Simulation summary

compound & symmetry & system & theory & remark & result \\
\hline
Sr2FeCoN4 & Cmc21 & - & optPBE-vdW & - & DOS within ~0.4 eV of E$_{F}$ 0.631 states/eV per atom; SrFeN$_{2}$–SrCoN$_{2}$ mixing energy (Cmce endmembers as reference) -13.60 meV per atom \\
SnWMoSe$_{5}$S & Cm, monoclinic & - & r2SCAN+D3(BJ) & - & ρ$_{calc}$ 6.884 g/cm³; average nearest-neighbor distance 2.518 Å; a-axis length 16.63 Å; b-axis lattice constant 3.418 Å; unit-cell edge length c 7.428 Å; lattice angle β of the conventional cell 109.4 ° \\
In$_{3}$N$_{2}$P & P3m1, trigonal & neutral missing In atom (site 6 of 6), 36-atom simulation cell & LDA & - & DOS within ~0.4 eV of E$_{F}$ 0.317 states/eV per atom \\
CsUTiTe$_{5}$ & Pmma, orthorhombic & - & HSE06 & - & computed energy band gap 0.00 eV \\
GdCu2In & - & (110) film, about 9 Å thick & PBEsol & - & DOS within ~0.2 eV of E$_{F}$ 0.714 states/eV per atom; DOS spin polarization near E$_{F}$ -14.87 %; maximum local spin moment 6.990 μ_B \\
Hf$_{2}$ZrCo$_{3}$ (110) & P4/mmm, tetragonal & d$_{slab}$ = 6.6 Å & HSE06 & doubtful & work function Φ 4.00 eV \\
PdNb$_{2}$S$_{6}$ & C2/m, monoclinic & neutral Pd self-interstitial, 27-atom supercell, referenced to the pure elements & r2SCAN+rVV10 & - & defect formation energy -0.13 eV \\
delafossite YCuO2 & R-3m & (10-10) surface, 6.1 Å film & HSE06 & - & E$_{vac}$ − E$_{CBM}$ 4.55 eV \\
V$_{2}$Pd$_{5}$ (110) & C2/c, monoclinic & d$_{slab}$ = 8.7 Å & r²SCAN & - & work function Φ 4.47 eV \\
Ba$_{2}$HfS$_{2}$Se$_{2}$ & I4/mmm, tetragonal & - & sX-LDA & - & computed energy band gap 0.96 eV \\
Sr4AuN2I & R-3m & neutral Sr vacancy (site 2 of 2), 32-atom cell, from the pure elements & r2SCAN+D3(BJ) & doubtful: it includes the strain energy of another functional's geometry & defect formation energy 4.37 eV \\
Li$_{2}$TlCl$_{3}$ (010) & Immm, orthorhombic & d$_{slab}$ = 10.2 Å & HSE06 & - & specific surface energy 0.10 J m⁻² \\
CeSF (100) & P4/nmm, tetragonal & d$_{slab}$ = 13.6 Å & MS-PBEl & - & magnetization M 0.33 Bohr magnetons per atom \\
LaGa$_{3}$ & P6$_{3}$/mmc, hexagonal & Si on the Ga site, site fraction 1/18 & PBEsol & - & DOS within ~0.4 eV of E$_{F}$ 0.304 states/eV per atom \\
Ti$_{6}$Co$_{2}$NiPd$_{3}$ & Cmmm, orthorhombic & - & optB86b-vdW & doubtful: it includes the strain energy of another functional's geometry & formation enthalpy -0.46 eV per atom \\
Ba$_{2}$SnGe (010) & Amm2, orthorhombic & d$_{slab}$ = 10.3 Å & LDA & - & DOS within ~0.2 eV of E$_{F}$ 0.717 states/eV per atom \\
Sr$_{2}$PbGe$_{2}$ (100) & Cmmm, orthorhombic & d$_{slab}$ = 4.0 Å & r²SCAN & - & average nearest-neighbor distance 2.935 Å; height difference between the highest and lowest nuclei in the film 2.751 Å; min. internuclear distance 2.454 Å \\
tetragonal Ni2DyGe2 & I4/mmm, tetragonal & (100) face, thickness t = 8.1 Å & PBEsol & - & magnetization M 0.94 Bohr magnetons per atom \\
PtV$_{2}$Se$_{6}$ & C2/m, monoclinic & 2D form, number of layers: 1 & HSE06+D3(BJ) & - & work function Φ 5.67 eV \\
Ti$_{2}$Pt$_{2}$SSe$_{7}$ & P3m1, trigonal & - & r2SCAN+SOC & - & DOS within ~0.4 eV of E$_{F}$ 0.312 states/eV per atom \\
Pu$_{2}$Pd$_{2}$In (100) & P4/mbm, tetragonal & d$_{slab}$ = 3.7 Å & HSE06 & not the ground state & DOS within ~0.2 eV of E$_{F}$ 0.469 states/eV per atom; DOS spin polarization near E$_{F}$ 12.96 %; maximum local spin moment 5.018 μ_B \\
MoMn2Ga & P4/mmm & W substituting for Mo, 25% W & PBEsol+DMFT & - & largest long-lived d-shell local moment in the paramagnetic state 0.643 μ_B; largest unscreened (instantaneous) d-shell local moment 2.063 μ_B \\
Sn$_{2}$CdTeS$_{2}$ & Cmcm, orthorhombic & - & r²SCAN & doubtful: the cell and its end members may not have kept one structure & Sn$_{2}$CdS$_{3}$–Sn$_{2}$CdTe$_{3}$ mixing energy (I4/mmm endmembers as reference) 58.43 meV per atom \\
SrIrZn$_{2}$ (11-20) & R-3m, rhombohedral & d$_{slab}$ = 4.3 Å & r²SCAN & - & DOS within ~0.2 eV of E$_{F}$ 0.423 states/eV per atom \\
Sc$_{7}$BiTe$_{2}$Se$_{2}$ & P1, triclinic & dopant pair: middle & LDA & - & DOS within ~0.4 eV of E$_{F}$ 0.937 states/eV per atom \\
PbSi5Ge6 & P3m1 & neutral Pb-on-Si antisite (site 4 of 5), 36-atom cell, from the pure elements & PBEsol & doubtful: the cell's symmetry or starting geometry may have kept it from a lower structure & defect formation energy 0.82 eV \\
Mg2Pt9Sb & P4/mmm & neutral Pt vacancy (site 2 of 4), 24-atom cell, from the pure elements & r2SCAN+SOC & - & defect formation energy 1.41 eV \\
Ag$_{7}$CuAu & Cm, monoclinic & - & r²SCAN & - & mean interatomic distance between copper and its 11 nearest neighbouring atoms 2.781 Å; mean interatomic distance between gold and its 11 nearest neighbouring atoms 2.828 Å \\
B20 CrGe (001) & - & d$_{slab}$ = 7.1 Å & SevenNet-0 (machine-learned potential) & - & specific surface energy 1.14 J m⁻² \\
CuP$_{4}$ & - & thin (010)-oriented layer, ≈7-Å-thick layer & LDA & - & work function Φ 5.29 eV \\
UCoP$_{2}$ (100) & P4/nmm, tetragonal & d$_{slab}$ = 7.3 Å & PBEsol & - & magnetization M 0.33 Bohr magnetons per atom \\
Ba$_{2}$CuAuAs$_{2}$ & C2/m, monoclinic & - & vdW-DF & - & computed energy band gap 0.00 eV \\